(0001) slab in vacuum with 7 cation layers cleaved from bulk wurtzite GaN (space group P6_3mc), 2×2 surface cell, positive face with 3 OH⁻ added, negative face with 3 H⁺ added, 1 Sc replacing Ga per 35 Å² cell, located in the positive face's outermost cation layer; r²SCAN+rVV10 (remark: this method missed its lab check); segregation energy from the film center, negative if favorable: -2.022 eV per Sc
free-standing (001) slab of monoclinic (P21/c) ZrO2 with 6 cation layers, 2×1 surface cell, unpassivated surfaces, 2 Sc_Zr and 1 V_O per 54 Å² supercell, dopants in the first (outermost) cation layer; one-shot HSE06 on r²SCAN+rVV10 orbitals and geometries (remark: the same calculation in r2SCAN+rVV10 missed its lab check; the doped film is only metastable with the dopants in the middle; includes a rearrangement of a face with the dopants in the middle); segregation energy from the film center, negative if favorable: -0.647 eV per Sc